Calculated properties

[OFR2] Mn₅Ni [P6̄2m, #189]: D(E) averaged from about 0.2 eV below to about 0.2 eV above EF = 1.281 states/eV per atom
[mBEEF] Mn₄ScTi [F4̄3m, #216], biaxially strained by -3% in the (111) plane, cell otherwise fixed (remark: doubtful): D(E) averaged from about 0.2 eV below to about 0.2 eV above EF = 0.765 states/eV per atom, near-EF spin polarization = 34.87 %, maximum site-projected spin moment = 1.508 μB